Formula	Case	Functional	Remark	Base-10 logarithm of the uptake rate on Cu(111) relative to Ta₂O₅ at 150 °C	Base-10 logarithm of the uptake rate on Cu(111) relative to Ta₂O₅ at 250 °C	Base-10 logarithm of the uptake rate on Cu(111) relative to Ta₂O₅ at 350 °C
clean Cu(111) surface versus an a-Ta₂O₅ surface with 4.7 OH groups per nm²	initial uptake of Hf(NO3)4 with no inhibitor, precursor at 10 Pa	transition-state theory on rev-vdW-DF2//r²SCAN+rVV10 (no better than guessing on published processes)	this method missed its lab check on sticking probabilities; first steps on ideal surfaces, not a film's selectivity; one patch of a glass that a learned potential made; the slab has a lower form; this approach missed its lab check on selectivity; uptake on Cu(111) may be too high; uptake on Ta2O5 may be too high	0.0	0.3	1.1